When CdCN2 (R-3m) is calculated with hybrid DFT (HSE06), the calculated E_g^dir is 3.68 eV, the volumetric mass density is 4.75 g/cm^3 and the E_hull (compound itself excluded from the hull) is 99 meV atom⁻¹.